Simulation summary

1. Cu₃PS₄ in Pmn2₁: DFT (PBEsol) largest e33 over all crystal orientations 0.20 C/m², maximum longitudinal piezoelectric strain coefficient 1.6 pC/N, maximum piezoelectric voltage constant g33 15.1 mV m/N, largest shear piezoelectric strain constant 2.0 pC/N, piezoelectric d coefficient for hydrostatic loading 0.1 pC/N, highest piezoelectric coupling k² for thickness-longitudinal vibration 0.2 %
2. Bi₂₄V₂O₄₁ in P222: DFT (PBEsol) largest e33 over all crystal orientations 0.42 C/m², maximum longitudinal piezoelectric strain coefficient 9.4 pC/N, maximum piezoelectric voltage constant g33 28.5 mV m/N, largest shear piezoelectric strain constant 30.2 pC/N, piezoelectric d coefficient for hydrostatic loading 0.0 pC/N, highest piezoelectric coupling k² for thickness-longitudinal vibration 0.6 %
3. Zn3MnSe4 in P-43m: r2SCAN+rVV10 largest e33 over all crystal orientations 0.06 C/m², maximum longitudinal piezoelectric strain coefficient 1.0 pC/N, largest shear piezoelectric strain constant 1.6 pC/N, piezoelectric d coefficient for hydrostatic loading 0.0 pC/N, maximum e31,f 0.06 C/m²
4. CaLaFeSnO₆ in P2₁: r2SCAN+U largest e33 over all crystal orientations 0.75 C/m², maximum longitudinal piezoelectric strain coefficient 3.4 pC/N, largest shear piezoelectric strain constant 6.6 pC/N, piezoelectric d coefficient for hydrostatic loading 2.1 pC/N, lowest principal piezoelectric d coefficient (E ∥ polar axis) -0.5 pC/N, maximum e31,f 0.49 C/m²